{"formula": "a Ga dangling bond (backed by three N) with added SH near the interface of Si3N4 on the polar faces of GaN", "case": "0.6 Å into the GaN from interface 1, the Ga face, (0001), of GaN against Si3N4", "xc": "HISS", "remark": "one site in one model; a metastable level in HSE06; the glass itself may hold the carrier; a lower structure may be missing; the passivant also bonds to other atoms; a nearby site is lower; a lower state of another sort isn't counted; the defect moves or rebonds away from this site; the carrier is trapped on other atoms nearby; its depth differs with its charge; the same calculation in HSE06 missed its lab check", "transition level above valence band of GaN (+1/0) [eV]": 0.83}